DFT results

Cu2O(100) with 5.6 bridging OH/nm² (model of native copper oxide), reaction O-H* + MoCl5 → O-MoCl4* + HCl, 1.43 nm² surface unit cell, gas-phase pressure of 10 Pa | transition-state theory on optB88-vdW//r2SCAN+rVV10 (remark: r2SCAN+rVV10 missed its lab check on sticking probabilities; a lower path may exist; an electron probably moves on adsorption; includes a rearrangement of the surface) | Arrhenius activation energy of the reaction from the adsorbed state (250 °C) 0.26 eV | log10 of the rate constant of the reaction from the adsorbed state in s⁻¹ (250 °C) 11.0
gas-phase ligand-exchange intermediate (reactants ScCl3 + AlH(CH3)2, products ScHCl2 + Al(CH3)2Cl), on the singlet surface, new bonds made with the old ones still present | ωB97X-D3(BJ) | Al-Cl distance (bond that the reaction forms) 2.35 Å | Al-Cl Mayer bond order (bond that the reaction forms) 0.52
α-cristobalite SiO2 (101) with silanol number α_OH = 4.9 nm⁻² (single silanols), Ru atom (in H3N2Ru; bonded to 2 N, and to 2 O of the surface) of the adsorbed product of the step O-Ru(C5H5)* + N2H4 → O-Ru(NHNH2)* + CpH (earlier: RuCp2 binds at O-H and loses Cp as CpH), surface concentration Γ = 0.61 nm⁻² | HSE06 ΔSCF on r2SCAN+rVV10 geometries (remark: its lab check passed, but had no case like this; its calibration, in a metal, may not carry over; the product may have lower forms; about the mean of a spin-split line; less sure for a transition metal in a compound) | core-level Ru 3d5/2 binding energy (from the vacuum level of the adsorbate-free surface, calibrated to one measured line) 287.24 eV
GaN(10-10) clean surface, reaction Mg (adatom) + Ga (top layer) → Mg (top layer) + Ga (adatom) (an adatom's exchange into the top layer), slab model with a 1.32 nm² lateral cell | transition-state theory on HSE06-D3(BJ)//r2SCAN+rVV10 (remark: not checked against measurements) | log10 of the rate constant of crossing the barrier in s⁻¹ (700 °C) 9.1 | log10 of the rate constant of crossing the barrier in s⁻¹ (900 °C) 9.7 | log10 of the rate constant of crossing the barrier in s⁻¹ (1100 °C) 10.2
gas-phase abstraction reaction of WCl5 with SiCl3 to give WCl4 and SiCl4 | ωB97X-D3(BJ) | reaction entropy at 298 K and 1 bar -14.9 J/(mol K) | zero-point contribution to the reaction enthalpy 1.3 kJ/mol
the aqueous cleavage of the Ge-O bond of Ge(OH)2F-OGe(OH)3 (a cluster model of GeO2) by HF2⁻, 3 further explicit waters, etchant at 1 mol/L, associative path | PBE0-D3(BJ)/SMD//B3LYP-D4 (remark: this method missed its lab check) | Gibbs energy barrier at 25 °C (largest rise from the reactants or any minimum reached first) 39.1 kJ/mol | log10 of the Eyring rate per bond in s⁻¹ (25 °C, 1 mol/L of etchant) 5.9
the reaction cyclo[C(CHC)CH(O)CHCHCHCH]* → cyclo[C(CHC)CH(O)CCHCHCH]* + H* on Ru(10-15) | RPBE//rev-vdW-DF2 | activation barrier from the adsorbed reactant 1.63 eV
aqueous oxidation of the Si-H bond of Si(OSiH3)(SiH3)2-H (a cluster model of silicon's native oxide) by H2O2, reactants plus 3 explicit H2O, etchant conc. 1 M, multistep oxidative route | r2SCAN-D4/SMD//B3LYP-D4 (remark: this method missed its lab check) | Gibbs energy of the reactant complex relative to the separated reactants (25 °C) 29.8 kJ/mol | Gibbs energy of the intermediate relative to the separated reactants (adduct, 25 °C) 64.9 kJ/mol | Gibbs energy of the second transition state relative to the separated reactants (H-O forms, Si-H breaks, O-O breaks and H transfer, 25 °C) 75.2 kJ/mol | Gibbs energy of the product complex relative to the separated reactants (25 °C) -417.8 kJ/mol
Al3Zr [I4/mmm, No. 139], Si at the Al position (Si_Al), Al on 4c sites, Al3Zr prototype (D0_23) | RPBE (remark: not checked against measurements) | formation energy relative to that of Si's most stable site (extreme Al-rich limit, where a native defect costs no energy) 0.06 eV | formation energy relative to that of Si's most stable site (extreme Zr-rich limit, where a native defect costs no energy) 0.06 eV | formation energy relative to that of Si's most stable site (chemical potentials midway between their two extremes) 0.06 eV
bare (0001) face of cobalt, HfCl4 adsorbed on a full inhibitor layer of ethanol (bound by EtOH → C2H5O* + ½ H2; 5.4 per nm²), 1.47 nm² surface unit cell, gas-phase pressure of 10 Pa | transition-state theory on rev-vdW-DF2//r2SCAN+rVV10 (remark: not checked against measurements; it binds more strongly between the inhibitors; rates may be too high at low temperature; with estimated vibrations) | log10 of the equilibrium fractional coverage by the intact molecule, ignoring reactions (250 °C) -10.4
Ca/Nb co-substituted ZrO2 (monoclinic, P21/c) with cation fractions of 3.12% and 6.25%, respectively, stress-free, Zr29Nb2CaO64 SQS supercell, one configuration | hybrid DFT (HSE06) (remark: not checked against measurements) | mean optical permittivity 4.56
polar orthorhombic (Pca21) Hf0.5Zr0.5O2 with Y on 6.25% of the cation sites and compensating vacancies on 1.56% of the O sites, stress-free, Hf15Zr15Y2O63 SQS supercell, one configuration | hybrid DFT (HSE06) (remark: not checked against measurements) | Hill bulk modulus 209 GPa | Hill shear modulus 104 GPa
fluorinated rutile SnO2(110), with 9.3 F per nm², reaction Sn* + F* + HCl(g) → SnCl* + HF(g) at a top Sn atom (originally bonded to 5 O and 1 F), 1.29 nm² cell | ωB97M-V//r2SCAN+rVV10 (remark: not checked against measurements; sensitive to the slab's thickness) | reaction energy of the ligand's uptake -0.30 eV
gas-phase reaction SbH2(NMe2) → SbH2 + NMe2 | CCSD(T)//PBE0-D3(BJ) (remark: not checked against measurements) | bond dissociation enthalpy at 298 K 207.1 kJ/mol
clean AlN(10-10) slab, N atom (bonded to 2 H and C, and to Al of the surface; donating an H bond to N) of intact adsorbed aniline, surface concentration Γ = 1.08 nm⁻² | HSE06 ΔSCF on r2SCAN+rVV10 geometries (remark: its lab check passed, but had no case like this) | core-level N 1s binding energy (from the vacuum level of the adsorbate-free surface, calibrated to one measured line) 405.83 eV | core-level N 1s binding-energy shift (relative to the substrate's own line) 4.71 eV
amorphous InGaZnO4, O atom (bonded to 3 In and 1 Zn; 2.80 Å from the defect) at an O vacancy holding two H (charge +2; as one H on metal and a hydroxyl; the missing O was bonded to 3 In and 1 Ga; nearest metals In at 2.1 Å, In at 2.2 Å, Ga at 2.3 Å, In at 2.4 Å and Ga at 3.4 Å) | HSE06 on r2SCAN geometries (remark: such values missed their lab check; a learned potential made the glass; the sign means little, as η is near 1) | quadrupole coupling C_Q of ¹⁷O 1.13 MHz
amorphous phase of In-Ga-Zn-O with 1:1:2 cation stoichiometry, H atom (of a hydroxyl; nearest O at 0.978 and 2.27 Å; its O has Ga at 1.90 Å (which has 4 O), Zn at 2.07 Å (5 O)) at interstitial H (charge +1; as a hydroxyl; nearest metals Ga at 2.4 Å, Zn at 2.6 Å, Zn at 2.8 Å, Ga at 2.8 Å and In at 3.0 Å) | LAK on r2SCAN geometries (remark: such values missed their lab check, which had only other elements; a learned potential made the glass) | quadrupole coupling C_Q of ²H 0.261 MHz | field-gradient asymmetry η 0.04
HF + Sc(OH)2(OScF(OH)(H2O))(H2O) → ScF2(OH)(H2O) + Sc(OH)3(H2O) in aqueous solution, solutes in molecular (undissociated) form, 1 M in pure water, implicit solvation only | r2SCAN-D4/SMD//B3LYP-D4 (remark: checked against only a few measurements; the continuum hydrates HF too weakly) | Gibbs energy of reaction at 25 °C -30.0 kJ/mol
Mo [Im-3m, No. 229], unsupported (100) film with a thickness of 1.42 nm, made, 9 ML, T = 300 K, I ∥ [001] | RPBE on rescaled r2SCAN geometries (remark: not checked against measurements) | ballistic conductance per width 17.7 G₀/nm | ballistic conductance per cross-sectional area 0.959 ×10¹⁵ S/m² | ratio to the bulk's ballistic conductance per area 0.769 | ratio to the bulk's conductivity (at the same constant relaxation time) 0.427
non-crystalline Al2O3 carrying 7.2 OH per nm² of surface, C atom (bonded to 3 H and C) of intact adsorbed butanal, surface concentration Γ = 0.90 nm⁻² | HSE06 ΔSCF on r2SCAN+rVV10 geometries (remark: one small patch, and a learned potential made the glass; the surface is metastable, as it has a lower form) | core-level C 1s binding energy (from the vacuum level of the adsorbate-free surface, calibrated to one measured line) 290.69 eV
amorphous phase of In-Ga-Zn-O with 1:2:1 cation stoichiometry, Zn atom (neighbours O at 1.90, 1.94 and 1.99 Å; nearest metal Zn at 2.91 Å; 1.95 Å from the defect) at an O vacancy holding one H (charge 0; as H on metal; the missing O was bonded to 2 In, 1 Ga and 1 Zn; nearest metals In at 1.7 Å, Zn at 1.9 Å, Ga at 2.5 Å, In at 2.7 Å and Zn at 3.9 Å) | DFT (r2SCAN) (remark: not checked against measurements; a learned potential made the glass; the isotropic part lacks core polarization; this form is never the stable one in HSE06) | isotropic ⁶⁷Zn hyperfine coupling 183 MHz | principal ⁶⁷Zn hyperfine value (smallest in size) 173 MHz | principal ⁶⁷Zn hyperfine value (middle in size) 176 MHz | principal ⁶⁷Zn hyperfine value (largest in size) 200 MHz
LaF3 (0001) surface, reaction La* + F* + Zn(C2H5)2(g) → La(C2H5)* + ZnF(C2H5)(g) at a top La atom (originally bonded to 9 F), periodic surface cell, 1.33 nm² in area | HSE06-D3(BJ)//r2SCAN+rVV10 (remark: not checked against measurements) | reaction energy of the ligand's uptake 1.63 eV
an isolated pair of neutral Y and Re atoms, lowest electronic state found, head-on collision, by centre-of-mass energy | scalar-relativistic MP2 (remark: not checked against measurements; lacks spin-orbit coupling, which matters here) | distance of closest approach (at 30 eV) 1.395 Å | distance of closest approach (at 100 eV) 1.163 Å
an isolated pair of neutral W and Tl atoms, lowest electronic state found, head-on collision, by centre-of-mass energy | scalar-relativistic PBE0 (remark: not checked against measurements) | distance of closest approach (at 300 eV) 1.026 Å | distance of closest approach (at 1000 eV) 0.782 Å | distance of closest approach (at 3000 eV) 0.590 Å